Calculated properties

According to PBEsol, NaSr$_{2}$InI$_{6}$ (R3) has an average ε$_{∞}$ of 3.945, a directionally averaged long-wavelength refractive index of 1.986 and an extraordinary minus ordinary refractive index of -0.019.
At the PBEsol level, Al$_{2}$SnTe (I$\bar{4}$2d) (remark: doubtful) shows an average ε$_{∞}$ of 13.66 and a directionally averaged long-wavelength refractive index of 3.696.